Simulation summary

Crystal & Space group & System & Functional & Remark & Result \\
\hline
AsIn & P6$_{3}$mc & 1/3[$\bar{1}$2$\bar{1}$0](10$\bar{1}$0) slip, glide plane in the 2.49 Å interlayer gap & HSE06 on r²SCAN geometries & not checked against measurements; the cell has little or no gap & unstable stacking fault energy γ$_{usf}$ with in-plane relaxation also allowed 798 mJ/m² \\
SeZn & F$\bar{4}$3m & 1/6[11$\bar{2}$](111) slip, glide set, ε$_{xx}$ = ε$_{yy}$ = +2% with z along the slip-plane normal & r²SCAN & not checked against measurements & unstable stacking-fault energy, relaxed only along the normal 641 mJ/m²; u$_{max}$/u$_{slip}$ on the γ-line, with relaxation only perpendicular to the slip plane 0.5; maximum restoring stress, relaxation along the plane normal only 9.01 GPa; generalised stacking fault energy at complete slip, with relaxation restricted to the normal direction 23.5 mJ/m² \\
Cu & Fm-3m & slip by 1/6[11-2] on (111), under 2% tensile biaxial strain in the plane & LDA on r²SCAN geometries & not checked against measurements & unstable stacking-fault energy, relaxed only along the normal 225 mJ/m²; generalised stacking fault energy at complete slip, with relaxation restricted to the normal direction 59.8 mJ/m² \\
SiC & F-43m & slip by 1/2[1-10] on (111), in the shuffle set, under 3% tensile strain along the plane's normal, counting the work against that constant stress & HSE06 on r²SCAN geometries & not checked against measurements & unstable stacking-fault energy, relaxed only along the normal 4042 mJ/m² \\
CoSi$_{2}$ & Fm$\bar{3}$m & 1/2[1$\bar{1}$0](111) slip, slip between the closely spaced atomic planes, d = 0.77 Å & r²SCAN & not checked against measurements; this method probably overstates the magnetism & unstable stacking-fault energy, relaxed only along the normal 3176 mJ/m²; u$_{max}$/u$_{slip}$ on the γ-line, with relaxation only perpendicular to the slip plane 0.5; maximum restoring stress, relaxation along the plane normal only 36.76 GPa \\
AlN & F-43m & slip by 1/2[1-10] on (111), in the glide set & PBEsol on r²SCAN geometries & not checked against measurements & unstable stacking fault energy γ$_{usf}$ with in-plane relaxation also allowed 2172 mJ/m² \\
C & Fd$\bar{3}$m & 1/6[11$\bar{2}$](111) slip, glide set, ε$_{xx}$ = ε$_{yy}$ = +2% with z along the slip-plane normal & HSE06 on r²SCAN geometries & not checked against measurements & unstable stacking-fault energy, relaxed only along the normal 5648 mJ/m²; generalised stacking fault energy at complete slip, with relaxation restricted to the normal direction 426 mJ/m² \\
Ti & P6$_{3}$/mmc & 1/3[1$\bar{1}$00](0001) slip, 3% compressive strain normal to the plane, including the work done against the constant normal stress & r²SCAN & not checked against measurements; this method probably overstates the magnetism & unstable stacking-fault energy, relaxed only along the normal 516 mJ/m²; u$_{max}$/u$_{slip}$ on the γ-line, with relaxation only perpendicular to the slip plane 0.7; maximum restoring stress, relaxation along the plane normal only 7.38 GPa; generalised stacking fault energy at complete slip, with relaxation restricted to the normal direction 395 mJ/m² \\
Mo & Im$\bar{3}$m & 1/2[1$\bar{1}$1](110) slip, 3% compressive strain normal to the plane, including the work done against the constant normal stress & PBEsol on r²SCAN geometries & not checked against measurements & unstable stacking-fault energy, relaxed only along the normal 1709 mJ/m² \\
SZn & F$\bar{4}$3m & 1/2[110](001) slip, glide plane in the 1.35 Å interlayer gap & HSE06 on r²SCAN geometries & not checked against measurements & unstable stacking-fault energy, relaxed only along the normal 1946 mJ/m² \\
Ni$_{3}$Si & Pm$\bar{3}$m & 1/6[11$\bar{2}$](111) slip, glide plane in the 2.00 Å interlayer gap & PBEsol on r²SCAN geometries & not checked against measurements; the energy rises all the way to the end & unstable stacking-fault energy, relaxed only along the normal 693 mJ/m² \\
AlAs & F$\bar{4}$3m & 1/2[1$\bar{1}$0](111) slip, shuffle set, free-hole concentration of 2×10²⁰ cm⁻³ & PBEsol on r²SCAN geometries & not checked against measurements & unstable stacking fault energy γ$_{usf}$ with in-plane relaxation also allowed 900 mJ/m² \\
CZr & Fm$\bar{3}$m & 1/6[$\bar{1}$$\bar{1}$2](111) slip & RPBE on r²SCAN geometries & not checked against measurements; this path leads to another fault & unstable stacking fault energy γ$_{usf}$ with in-plane relaxation also allowed 2545 mJ/m² \\
InN & P6$_{3}$mc & 1/3[2$\bar{1}$$\bar{1}$0](0001) slip, cut between bilayers, i.e. shuffle set & HSE06 on r²SCAN geometries & not checked against measurements; the cell has little or no gap & unstable stacking-fault energy, relaxed only along the normal 1642 mJ/m² \\
AlSb & F$\bar{4}$3m & 1/2[1$\bar{1}$0](111) slip, cut between bilayers, i.e. shuffle set & r²SCAN & not checked against measurements & unstable stacking fault energy γ$_{usf}$ with in-plane relaxation also allowed 931 mJ/m²; u$_{max}$/u$_{slip}$ on the γ-line, relaxed both normal to the plane and sideways 0.5 \\
AlNi & Pm$\bar{3}$m & 1/2[1$\bar{1}$1](110) slip, 3% out-of-plane tensile strain, with work against the resulting constant stress counted in the energy & PBEsol on r²SCAN geometries & not checked against measurements; the energy rises all the way to the end & unstable stacking fault energy γ$_{usf}$ with in-plane relaxation also allowed 656 mJ/m² \\
Si$_{2}$Ti & P6$_{2}$22 & 1/3[11$\bar{2}$0](0001) slip, glide plane in the 2.19 Å interlayer gap & PBEsol on r²SCAN geometries & not checked against measurements & unstable stacking fault energy γ$_{usf}$ with in-plane relaxation also allowed 1291 mJ/m² \\
BN & F$\bar{4}$3m & 1/2[1$\bar{1}$0](111) slip, glide set & HSE06 on r²SCAN geometries & not checked against measurements & unstable stacking-fault energy, relaxed only along the normal 12283 mJ/m² \\
CNb & Fm$\bar{3}$m & 1/2[1$\bar{1}$0](111) slip & r²SCAN & not checked against measurements & unstable stacking fault energy γ$_{usf}$ with in-plane relaxation also allowed 1602 mJ/m²; u$_{max}$/u$_{slip}$ on the γ-line, relaxed both normal to the plane and sideways 0.28 \\
BP & F-43m & slip by 1/2[1-10] on (111), in the shuffle set & PBEsol on r²SCAN geometries & not checked against measurements & unstable stacking-fault energy, relaxed only along the normal 3481 mJ/m² \\
Hf & P63/mmc & slip by 1/3[-12-10] on (10-10), under 2% tensile biaxial strain in the plane & RPBE on r²SCAN geometries & not checked against measurements & unstable stacking fault energy γ$_{usf}$ with in-plane relaxation also allowed 430 mJ/m² \\
Ru & P6$_{3}$/mmc & 1/3[1$\bar{1}$00](0001) slip, 3% compressive strain normal to the plane, including the work done against the constant normal stress & RPBE on r²SCAN geometries & not checked against measurements & unstable stacking-fault energy, relaxed only along the normal 1150 mJ/m²; generalised stacking fault energy at complete slip, with relaxation restricted to the normal direction 765 mJ/m² \\
GaN & P6$_{3}$mc & 1/3[1$\bar{1}$00](0001) slip, glide set, n-type, free carriers 2×10²⁰ /cm³ & HSE06 on r²SCAN geometries & not checked against measurements & unstable stacking-fault energy, relaxed only along the normal 1935 mJ/m²; generalised stacking fault energy at complete slip, with relaxation restricted to the normal direction 67.5 mJ/m² \\
Pd & Fm-3m & slip by 1/2[1-10] on (110) & LDA on r²SCAN geometries & not checked against measurements & unstable stacking-fault energy, relaxed only along the normal 772 mJ/m² \\